Calculations on Cd6S3Se2Te (P31m) with DFT (PBEsol) yield an elastic constant C13 of 38.68 GPa, an elastic constant C33 of 86.22 GPa, an elastic constant C44 of 13.14 GPa, a Voigt-Reuss-Hill Poisson ratio ν_VRH of 0.367, a polycrystalline longitudinal sound velocity of 3.719 km s⁻¹ and a transverse sound velocity vt of the polycrystalline aggregate of 1.704 km s⁻¹.
With optPBE-vdW, we obtain for PtTiS3Se (P3m1) an elastic constant C13 of 18.39 GPa, an elastic constant C33 of 40.40 GPa, an elastic constant C44 of 2.33 GPa, a largest local spin magnetic moment μ_spin of 0.216 μB and a Voigt-Reuss-Hill Poisson ratio ν_VRH of 0.375.
Calculations on BeCdHgS3 (P3m1) with DFT (PBEsol) yield an elastic constant C13 of 51.12 GPa, an elastic constant C33 of 141.6 GPa, an elastic constant C44 of 19.69 GPa, a Voigt-Reuss-Hill Poisson ratio ν_VRH of 0.362, a polycrystalline longitudinal sound velocity of 4.099 km s⁻¹ and a transverse sound velocity vt of the polycrystalline aggregate of 1.903 km s⁻¹.
With hybrid DFT (HSE06), we obtain for CdCuAgSiS4 (I-4) an elastic constant C13 of 54.97 GPa, an elastic constant C33 of 80.44 GPa, an elastic constant C44 of 31.54 GPa, a Voigt-Reuss-Hill Poisson ratio ν_VRH of 0.338, a polycrystalline longitudinal sound velocity of 4.770 km s⁻¹ and a transverse sound velocity vt of the polycrystalline aggregate of 2.358 km s⁻¹.
Calculations on PtCo3Mo2 (P-6m2) with DFT (PBEsol) yield an elastic constant C13 of 154.5 GPa, an elastic constant C33 of 454.5 GPa, an elastic constant C44 of 92.55 GPa, a largest local spin magnetic moment μ_spin of 1.043 μB, a Voigt-Reuss-Hill Poisson ratio ν_VRH of 0.340 and a polycrystalline longitudinal sound velocity of 5.559 km s⁻¹.
Calculations on NiWTi2 (P4/mmm) with DFT (PBEsol) yield an elastic constant C13 of 126.8 GPa, an elastic constant C33 of 278.5 GPa, an elastic constant C44 of 64.09 GPa, a free-carrier plasma energy averaged over all directions of 4.796 eV, a basal-plane Drude plasma energy ħω_p of 5.135 eV and a c-axis unscreened plasma energy of 4.034 eV.
With DFT (PBEsol), we obtain for Zn3Cd4S6Se (R3m) an elastic constant C13 of 45.07 GPa, an elastic constant C33 of 118.5 GPa, an elastic constant C44 of 18.48 GPa, a Voigt-Reuss-Hill Poisson ratio ν_VRH of 0.348, a polycrystalline longitudinal sound velocity of 4.418 km s⁻¹ and a transverse sound velocity vt of the polycrystalline aggregate of 2.132 km s⁻¹.
With DFT (PBEsol), we obtain for AuK2H5 (I4mm) an elastic constant C13 of 9.95 GPa, an elastic constant C33 of 24.14 GPa, an elastic constant C44 of 8.65 GPa, a Voigt-Reuss-Hill Poisson ratio ν_VRH of 0.267, a polycrystalline longitudinal sound velocity of 2.713 km s⁻¹ and a transverse sound velocity vt of the polycrystalline aggregate of 1.530 km s⁻¹.
Calculations on CdNaRbS2 (I-4m2) with DFT (PBEsol) yield an elastic constant C13 of 10.82 GPa, an elastic constant C33 of 35.29 GPa, an elastic constant C44 of 3.23 GPa and a Voigt-Reuss-Hill Poisson ratio ν_VRH of 0.322.
With DFT (PBEsol), we obtain for AlAgMg2S4 (I-42m) an elastic constant C13 of 57.07 GPa, an elastic constant C33 of 76.85 GPa, an elastic constant C44 of 26.82 GPa, a Voigt-Reuss-Hill Poisson ratio ν_VRH of 0.364, a polycrystalline longitudinal sound velocity of 5.509 km s⁻¹ and a transverse sound velocity vt of the polycrystalline aggregate of 2.547 km s⁻¹.
Calculations on LaClBrI (R3m) with rVV10 yield an elastic constant C13 of 12.05 GPa, an elastic constant C33 of 20.57 GPa, an elastic constant C44 of 8.73 GPa and a Voigt-Reuss-Hill Poisson ratio ν_VRH of 0.422.
Calculations on LiYTe2 (I41/amd) with DFT (PBEsol) yield an elastic constant C13 of 14.45 GPa, an elastic constant C33 of 64.97 GPa, an elastic constant C44 of 18.38 GPa, a Voigt-Reuss-Hill Poisson ratio ν_VRH of 0.247, a polycrystalline longitudinal sound velocity of 3.770 km s⁻¹ and a transverse sound velocity vt of the polycrystalline aggregate of 2.186 km s⁻¹.